formula, symmetry, functional, result
antiperovskite Ba₃SnO, -, r2SCAN+rVV10, mean Ba Bader volume 28.9 Å³; mean Sn Bader volume 57.8 Å³; mean O Bader volume 16.1 Å³
Ti₂Co₄GaGe (titanium cobalt gallium germanide), "R3̄m, rhombohedral", r2SCAN, heat of formation -0.50 eV/atom
SrAg2AlS4, I222, r2SCAN, closest Al–S contact distance 2.25 Å; closest Ag–S contact distance 2.47 Å; closest Sr–S contact distance 3.14 Å
AgBi₆O₄(AsO₄)₄, "P1̄, triclinic", r2SCAN shifted to the HSE06 gap, "n (λ = 589 nm, E at 49° to a) 2.23; n (λ = 589 nm, E nearly ⊥ ab) 2.47; principal refractive index at 589 nm (28° from b) 2.51"
La5Au2N2, Ima2, r2SCAN+rVV10, average La Bader charge 1.50 e; average Au Bader charge -1.96 e; average N Bader charge -1.80 e
KMo₂SbO₈, "P1̄, triclinic", r2SCAN, closest Mo–O contact distance 1.71 Å; closest Sb–O contact distance 2.00 Å; closest K–O contact distance 2.70 Å
K₂PdBrCl₃, "Amm2, orthorhombic", r2SCAN + SOC, spin-splitting energy ΔE (VB) 0.00 meV; spin-orbit-induced spin splitting in the conduction band 0.00 meV
La2Rh4AlSi3, P-4m2, r2SCAN, ρλ along the worst axis 35.4 ×10⁻¹⁶ Ω m²
CeZnN₂ (cerium zinc nitride), "R3̄m, rhombohedral", r2SCAN, atomic volume 17.0 Å³/atom
C₈H₁₂N₂O₅, "P1̄, triclinic", r2SCAN+rVV10, density of states effective mass for electrons 16 m₀; conduction band effective density of states N_c at room temperature 1.5e+21 cm⁻³; energy of the next conduction band above the lowest one 0.01 eV; m_h 15 m₀; density-of-states mass m_d* for holes 10 m₀; effective DOS N_v (T = 300 K) 8.5e+20 cm⁻³
Ba-Au-Al compound Ba₄Au₉Al₁₃, "P6̄m2, hexagonal", r2SCAN, imaginary part of the interband dielectric function at 0.5 eV 103; imaginary part of the interband dielectric function at 0.75 eV 58; imaginary part of the interband dielectric function at 1 eV 34; imaginary part of the interband dielectric function at 1.25 eV 26; imaginary part of the interband dielectric function at 1.5 eV 22; imaginary part of the interband dielectric function at 2 eV 14
La-Pt-Ga compound La₁₁Pt₄Ga₉, "Cmmm, orthorhombic", r2SCAN, Ga 4s PDOS per atom integrated over occupied states 1.2; centroid of the occupied Ga 4s PDOS (E_F = 0) -5.97 eV; Ga 4p PDOS per atom integrated over occupied states 2.0; centroid of the occupied Ga 4p PDOS (E_F = 0) -1.69 eV
KHgIn3, I4mm, r2SCAN, closest Hg–In contact distance 2.81 Å; closest K–Hg contact distance 3.63 Å
Sr2La2Cr3MoO12, C2/m, r2SCAN+U, hole effective mass along b 1.3 m₀; hole effective mass m_h* at 3° to the [101] axis 11 m₀
Ce₃BiO₄Cl₄, "Pmm2, orthorhombic", r2SCAN+U, absolute local spin moment on Ce including SOC 0.93 μB; total spin mag. moment incl. SO coupling 2.97 μB per formula unit
K2Hg(BrO3)2(NO3)2, Pnnm, r2SCAN, Br 4p PDOS per atom integrated over occupied states 2.4; Br 4p-band center vs. VBM (occupied states) -6.18 eV; O 2p PDOS per atom integrated over occupied states 4.6; O 2p-band center vs. VBM (occupied states) -2.79 eV